Calculated properties

- cobalt adatom on rhodium (110): transition-state theory on RPBE with PBEsol's prefactor (remark: the same calculation in r2SCAN+rVV10 missed its lab check on barriers; the prefactor is assumed, and may be tenfold off) rate per path of the adatom exchange mechanism with a surface-layer atom at 25 °C 2.4 s⁻¹, rate per path of the adatom exchange mechanism with a surface-layer atom at 100 °C 600 s⁻¹, rate per path of the adatom exchange mechanism with a surface-layer atom at 250 °C 330000 s⁻¹, rate per path of the adatom exchange mechanism with a surface-layer atom at 400 °C 1.1e+07 s⁻¹
- Si0.5Ge0.5(100)-(2×1), with one H on each dimer atom, O atom (in C9H21O3Ti; bonded to C and Ti; one of 3 alike) of the adsorbed product of the step Si-H* + Ti(OiPr)4 → Si-Ti(OiPr)3* + iPrOH, coverage 0.82 per nm²: r²SCAN on r²SCAN+rVV10 geometries (remark: one random arrangement of the alloy; the product may have lower forms) Bader effective charge of oxygen in the ground state -1.15 e, final-state Bader charge of O, including the core-hole charge -0.70 e, gain in QTAIM electron population of the adsorbate due to the core hole (exaggerates the charge transfer) 0.30, full span of initial-state O 1s XPS shifts within the set of like atoms (highest − lowest) 0.09 eV
- GaSb:Sn (F-43m, [Sn] = 1.1×10²¹ cm⁻³, 6.25% of the Ga sublattice), periodically arranged neutral dopants, cell fixed to the undoped r2SCAN+rVV10 one: r2SCAN meta-GGA (remark: not checked against measurements) spin-orbit-induced change in the band-filling energy E_F − E_c of the undoped host at equivalent rigid-band electron doping -0.006 eV
- a-InZnO (In:Zn = 2:1), O atom (of a hydroxyl; neighbours In at 2.28 Å (which has 6 O), In at 2.36 Å (6 O), In at 2.53 Å (4 O); H at 0.995 Å; 0.99 Å from the defect) at interstitial H (charge -1; as a hydroxyl; nearest metals In at 2.4 Å, In at 2.7 Å, In at 2.7 Å, In at 2.8 Å and Zn at 2.8 Å): r2SCAN meta-GGA (remark: such values missed their lab check; a learned potential made the glass; the structure isn't a minimum in HSE06; it may ionize in a larger cell; metals trap two of the electrons, and in HSE06 such forms are almost never as stable as charge +1) nuclear quadrupole coupling constant C_Q of ¹⁷O -4.76 MHz, electric-field-gradient (EFG) asymmetry η 0.40
- surface-bound COH on aluminum-terminated Ni2Al3(10-11): RPBE//rev-vdW-DF2 (remark: the same calculation in rev-vdW-DF2 missed its lab check) E_f [CH4(g)/H2O(g)/H2(g) reference] 2.04 eV
- the reaction MoCp(CO)2(NO)* + O* → MoCp(CO)(NO)* + CO2* on Mo(110) precovered with 4.6 O per nm², 1.75 nm² cell: harmonic transition-state theory on optB88-vdW//rev-vdW-DF2 (remark: the same calculation in rev-vdW-DF2 missed its lab check on clean surfaces' barriers; the barrier may be too high, as the path starts above the reactants' lowest state; may be too fast, as any rise to the separated fragments isn't counted) log10(k_f/s⁻¹) at 200 °C, per site at unit coverages -19.9, log10(k_f/s⁻¹) at 300 °C, per site at unit coverages -14.1, log10(k_f/s⁻¹) at 400 °C, per site at unit coverages -10.0
- a-GaZnO (Ga:Zn = 1:5), O atom (bonded to 4 Zn; 3.39 Å from the defect) at interstitial H (charge -1; as a hydroxyl; nearest metals Zn at 2.3 Å, Zn at 2.4 Å, Zn at 2.6 Å, Ga at 2.6 Å and Zn at 2.6 Å): LAK on r²SCAN geometries (remark: such values missed their lab check; a learned potential made the glass; metals trap two of the electrons, and in HSE06 such forms are almost never as stable as charge +1; includes a lasting rearrangement of the glass) nuclear quadrupole coupling constant C_Q of ¹⁷O 2.00 MHz
- amorphous HfO2 with a surface OH density of 6.7 nm⁻², band of the torsion of OH bonded to Hf (one mode per cell) at the reacting site before the step O-H* + HfCl4 → O-HfCl3* + HCl, 1.2 nm² per periodic cell: rev-vdW-DF2 (remark: not checked against measurements; one small patch, and a learned potential made the glass) IR intensity per cell from the dynamic dipole normal to the surface 31 km/mol
- cubic diamond (C), (Be_C + H_i) complex, charge 0, spin 1/2, about Cs symmetry, nucleus: C with 1 H at 1.10 Å, 3 C at 1.52 to 1.54 Å and 1 Be at 1.87 Å, 2.75 Å from the atom with the most spin: HSE06 hybrid DFT (remark: probably depends on the cell's size) A(¹³C) principal value (smallest in magnitude) -0.18 MHz, principal ¹³C hyperfine coupling constant of intermediate magnitude -0.20 MHz, ¹³C hyperfine tensor eigenvalue with the largest absolute value 19.2 MHz, part of the ¹³C hyperfine constant a_iso due to core-electron spin polarization -7.00 MHz
- Ir(111), with a quarter layer of O in fcc hollows (2×2), gain peak (mostly the C-H stretch of CH bonded to two C and Ru; the higher in wavenumber of 2 such) in the infrared difference spectrum (after less before, reacting groups only, field normal to the surface, 20 cm-1 line width) of the step Ru(EtCp)2 → C14H17Ru* + H* (Ru(EtCp)2 dissociates at a C-H bond of an ethyl's CH3), 1.0 nm² cell: r²SCAN+rVV10 (remark: not checked against measurements; the product may have lower forms) ΔI_IR gained per cell (equal-height single line) 8.2 km/mol
- Ni on Si's site near the interface of pseudomorphic Si0.75Ge0.25 on Si(001), Δz = 1.9 Å into Si from interface 1, site with coordination 4 (all Si): HSE06 hybrid DFT (remark: one site in one model; one charge is only metastable) trap energy E_T − E_v in Si0.75Ge0.25 band-edge reference, vertical transition +2 → +1 -0.22 eV, Franck-Condon shift in the final state of the +2 → +1 charge transition 0.11 eV, ΔQ (+2/+1) 2.1 amu^½ Å
- a-GaZnO (Ga:Zn = 1:2), O atom (bonded to 4 Zn at 1.92 to 2.10 Å), pristine, quenched model 5: LAK on r²SCAN geometries (remark: such values missed their lab check; a learned potential made the glass) nuclear quadrupole coupling constant C_Q of ¹⁷O 2.52 MHz
- Ru substituting for Cu at the coincidence interface of Al-terminated θ-CuAl2(001) with TiN(001), solute coverage 1 atom per 0.72 nm², 1:4 coincidence cell, 0° rotation, TiN strained 0.3% and 0.3%: r2SCAN meta-GGA (remark: this method missed its lab check; an idealized interface, with no sites tried inside the TiN) effect of solute on work of separation, per solute atom, Rice-Wang (positive = cohesion-enhancing, negative = embrittling), TiN-side fracture surface carrying the solute 5.94 eV, change in interfacial work of separation ΔW_sep per area, solute on the TiN side after fracture 1.32 J m-2
- ordered Mg0.5Zn0.5O (Pmc21, orthorhombic), F_i, ordered phase of the alloy, optimal growth conditions for incorporation, F chemical potential -3.34 eV relative to its elemental reference: r²SCAN with HSE06 band edges (remark: a lower state may be missing; the guest may have taken a host atom's site; the host itself is unstable; the chemical potentials are unsure; not checked against measurements) defect formation energy ΔH_D,q (q = +1, E_F = E_V) 1.36 eV
- reaction Ni(EtCp)2(g) + Si2H6(g) → NiSi2(s) + EtCpH(g) + cyclo[C(CHCH3)CHCHCHCH](g) + 3 H2(g), EtCpH: 1-ethylcyclopentadiene: ωB97M-V with measured sublimation enthalpies and rev-vdW-DF2's formation energy of the solid (remark: this method missed its lab check) ΔH(298 K) of reaction -1.15 eV
- HfZrO4 (Pc), Sc on Hf's site, polar orthorhombic phase, Hf and Zr in alternate (001) planes, charge 0, spin 1/2, about C1 symmetry, nucleus: O with 2 Zr at 2.04 to 2.14 Å and 1 Hf at 2.15 Å, 2.77 Å from the atom with the most spin: DD-PBE0 on HSE06 geometries (remark: a lower, rearranged state exists) ¹⁷O isotropic hyperfine coupling constant -4.76 MHz, ¹⁷O dipolar hyperfine coupling T (A∥ = a_iso + 2T) -4.54 MHz, electric quadrupole interaction constant eQV_zz/h of O-17 2.17 MHz, net spin within the atom's Voronoi cell 0.024 electrons
- a free-standing (010) film of 6 cation layers cut from polar orthorhombic (Pca21) ZrO2, polar axis c, 2×1 cell, bare, doped with 2 Y for Zr and 1 O vacancy per 54 Å² cell, dopants in the second cation layer: one-shot HSE06 on r²SCAN+rVV10 orbitals and geometries (remark: the same calculation in r2SCAN+rVV10 missed its lab check; the doped film is only metastable; the doped film is only metastable with the dopants in the middle; includes a rearrangement of a face with the dopants in the middle) Y segregation energy relative to the slab centre (negative if favourable) 0.180 eV per Y
- the reaction Zr(cyclo[C(CH3)CHCCHCH])(MeCp)* → Zr(MeCp)* + cyclo[C(CH3)CHCCHCH]* on Al-terminated D023-ZrAl3(110): harmonic transition-state theory on r²SCAN+rVV10//rev-vdW-DF2 (remark: the same calculation in rev-vdW-DF2 missed its lab check on barriers; the saddle has no imaginary mode on a rigid slab; the barrier may be too low, as DFT didn't follow the whole path; DFT didn't follow the whole path) log10 k_b (s⁻¹ per site, unit coverages) at 300 °C 4.0
- polar Pca2₁ phase of Hf0.5Zr0.5O2 with 6.25 cat.% Ba and compensating vacancies on 3.12% of O sites, (111) film, 0% epitaxial strain, one Hf15Zr15Ba2O62 SQS supercell: r²SCAN+rVV10 average Z*_Born(Ba) 2.85 e, average Z*_Born(Hf) 5.21 e, average Z*_Born(Zr) 5.27 e, average Z*_Born(O) -2.63 e
- a-In–Ga–Zn–O with cation ratio In:Ga:Zn = 5:1:6, O atom (of a hydroxyl; neighbours In at 2.12 Å (which has 5 O), In at 2.14 Å (5 O), In at 2.63 Å (6 O); H at 0.991 Å; 0.99 Å from the defect) at interstitial H (charge +1; as a hydroxyl; nearest metals Ga at 2.6 Å, In at 2.7 Å, In at 2.8 Å, In at 2.9 Å and Zn at 3.3 Å): HSE06 ΔSCF on r²SCAN geometries (remark: a learned potential made the glass; without the cell's charged background, about 0.2 eV higher per unit of positive charge) O 1s core-level binding energy shift relative to the O average in the defect-free film 1.85 eV
- alpha-quartz SiO2 (P3221), Al on Si's site next to S on O's site, charge 0, spin 1/2, about C1 symmetry, nucleus: Si with 3 O at 1.59 to 1.60 Å and 1 S at 2.12 Å, 2.12 Å from the atom with the most spin: DD-PBE0 on HSE06 geometries net spin within the atom's Voronoi cell 0.007 electrons
- AlH3(N(CH3)3) adsorbed on Al/Rh-terminated RhAl(110) precovered with 5.9 Cl per nm², slab cell with a surface area of 1.01 nm²: rev-vdW-DF2 (remark: this method missed its lab check on clean surfaces; the layer rearranges into a higher form than its reference, and a lower one may exist; it may split as it lands) weakening of adsorption relative to the clean surface (positive if weaker) 0.34 eV
- bare α-Al2O3(0001), F atom (bonded to Si) of intact adsorbed SiF2, coverage 0.73 per nm²: r²SCAN+rVV10 (remark: partly dissociated, with a bond stretched by over 18%; at best metastable, as a reacted form is lower) internuclear distance of the fluorine-silicon bond 1.61 Å, height z (z = 0 at the top heavy atom of the adsorbate-free surface) 2.2 Å
- ZrC (Fm-3m, cubic), V_C–B complex: r2SCAN meta-GGA (remark: not checked against measurements) base-10 logarithm of the number of vacancies per host atom needed to bind half of the boron atoms at 100 °C -32.2, base-10 logarithm of the number of vacancies per host atom needed to bind half of the boron atoms at 400 °C -17.6, base-10 logarithm of the number of vacancies per host atom needed to bind half of the boron atoms at 800 °C -10.9